DFT results

Task: estimate the GGA-PBE result for the (110) face of orthorhombic Sn4Cu in Ccce (8.3 Å film).
Answer: vacuum work function 4.12 eV

Q: What does GGA-PBEsol give for rhombohedral ZnSiS3 in R3m (remark: doubtful: it includes the strain energy of another functional's geometry)?
A: The ΔEf is -0.52 eV atom⁻¹.

Q: What does GGA-PBE give for a (0001)-oriented film of NbSi2 (about 9 Å thick, with Ti for the outermost Nb)?
A: The vacuum work function is 3.95 eV.

Task: estimate the GGA-PBE result for xenotime-type ScAsO4.
Answer: volumetric mass density 4.237 g/cc, average nearest-neighbor distance 1.794 Å, a-axis lattice constant 6.825 Å, c-axis lattice parameter 6.188 Å and mean interatomic distance between scandium and its 8 nearest neighbouring atoms 2.248 Å
When it is measured, a = 6.72, c = 6.112 Å (zircon type).